When Li2Ga2Se3Te in C2, no. 5 is calculated with r²SCAN0, the calculated smallest direct gap is 3.851 eV.

We ran TPSSh on NaTlCdSe2 in C2/m and found that its calculated smallest direct gap is 1.527 eV.

We ran B3PW91 on Na2ScInBr6 in R3, no. 146 and found that its calculated smallest direct gap is 3.812 eV.

When magnesium germanium phosphide in P-4m2, no. 115 is calculated with M05, the calculated smallest direct gap is 1.862 eV. Experiment gives MgGeP2 (sphalerite, F-43m) a band gap of 2.0 eV.

When vacancy-ordered double perovskite cesium hexachloroplumbate(IV) is calculated with CAM-B3LYP, the calculated smallest direct gap is 5.652 eV.

When BaCa3ZnTe5 in Cm is calculated with rev-vdW-DF2, the calculated smallest direct gap is 1.271 eV.

When sodium peroxide in C2/m, no. 12 is calculated with GW (G₀W₀@r²SCAN), the calculated smallest direct gap is 5.474 eV.

We ran LDA on tetragonal LaVO4 in I41/amd (at 3 GPa) and found that its calculated smallest direct gap is 3.083 eV.